Simulation summary

crystal & space group & case & method & remark & substitutional energy [eV] \\
\hline
Sr2FeAlO6 & No. 123 & Zn substitutional on Al, 1/4 substitution & r²SCAN & - & 6.08 \\
V4InC2As & No. 187 & Ti substitutional on vanadium (site 2 of 2), 1/16 substitution & r²SCAN & - & -0.75 \\
MgNi2In & P4/mmm & Cu substituting for Mg, 1 in 8 & optB88-vdW & doubtful: it includes the strain energy of another functional's geometry & 0.79 \\
Ti3Ta4VC4 & P3m1 & Hf substituting for Ti (site 1 of 3), 1 in 12 & r²SCAN & - & 0.13 \\
K2ZnSi2O6 & No. 20 & P substitutional on O (site 4 of 4), 1/24 substitution & r²SCAN & - & 5.82 \\
Zr2PdNi3In2 & No. 115 & Ti substitutional on Zr, 1/8 substitution & PBEsol & - & 0.39 \\
La6Pd13Zn4 & No. 229 & Pt substitutional on Pd (6-fold site), 1/26 substitution & PBEsol & - & -0.82 \\
15R-ZnS & - & Te substitutional on S (site 1 of 5), 1/15 substitution & r²SCAN & - & 1.33 \\